Computed values

Mg2InMoO6 (P1); r²SCAN+U; electron effective mass: 1.60 electron masses
BiGaSeO6 (P-31c); DFT-r2SCAN; electron effective mass: 0.53 electron masses
Tl2CuCrBr6 (Fm-3m); r²SCAN+U+rVV10; electron effective mass: 0.89 electron masses
Ba2MnAs2 (Ibam); r²SCAN+rVV10; electron effective mass: 0.45 electron masses
Li2LaAtO6 (R-3); DFT-r2SCAN; electron effective mass: 1.30 electron masses
Sr5Te4Se (I4/mmm); r²SCAN+rVV10; electron effective mass: 0.37 electron masses
CaSrSe2 (P4/mmm); r²SCAN+rVV10; electron effective mass: 0.40 electron masses
C22H24S2 (P-1); r²SCAN+rVV10; electron effective mass: 8.70 electron masses
TaInSrO5 (C2/c); DFT-r2SCAN; electron effective mass: 0.48 electron masses
C12H16CoN2O8 (Imm2); r²SCAN+rVV10; electron effective mass: 10.00 electron masses
Cd2SbBr (I-42d); r²SCAN+rVV10; electron effective mass: 0.11 electron masses
PdGa2Br8 (C2/m); r²SCAN+rVV10; electron effective mass: 7.60 electron masses